Computed values

[DFT-HSE06] Cs2CaCd2S4 [C2/m], ε = +2.4% along [100], all other strain components zero: calculated E_gap = 3.0 eV
[HSE03] Ti4Mo [I4/m]: calculated E_gap = 0.0 eV
[DFT-HSE06] TaAu [P2_1/m], fixed VAu cell: calculated E_gap = 0.0 eV
[DFT-HSE06] orthorhombic CZSiS: calculated E_gap = 2.7 eV [measured: band gap 2.99 eV (wurtz-stannite, indirect, E perpendicular to c, extrapolated to 0 K)]
[MN12-SX] SiTe [Cmc21], -2% biaxial strain in the (010) plane: calculated E_gap = 1.1 eV [measured: unstrained SiTe (amorphous): optical gap 1.24 eV (mobility edge to mobility edge transition, pump-probe reflectivity)]
[r2SCAN+SOC] W7Ag [C2/m]: calculated E_gap = 0.0 eV
[WC] CuMo5 [Cmmm], fixed TiMo5 cell: calculated E_gap = 0.0 eV
[DFT-r2SCAN] ordered Zn0.5Cd0.5At2 [P222_1], applied [010]–[001] shear of +5.4%: calculated E_gap = 2.1 eV
[HISS] Pb4SnS4Se [R-3m], +2% (0001) biaxial strain: calculated E_gap = 0.5 eV
[DFT-HSE06] ordered Cs0.5Rb0.5HS [Pm], biaxially strained by +1.5% in the (100) plane, cell otherwise fixed: calculated E_gap = 4.1 eV
[DFT-PBEsol] Mg5CdTe6 [Pm]: calculated E_gap = 1.9 eV
[LDA (VWN)] ScAgCuSn [F-43m]: calculated E_gap = 0.0 eV
[DD-r2SCANH] LiZnPO4 [I-4], -1% uniaxial strain along [100]: calculated E_gap = 8.7 eV
[DFT-r2SCAN] In5N4As [Imm2]: calculated E_gap = 0.0 eV
[DFT-HSE06] K2TlCl3 [Immm]: calculated E_gap = 4.9 eV
[DFT-HSE06] Rb2CdI3Cl [Immm], fixed Rb2MgI3Cl cell: calculated E_gap = 2.8 eV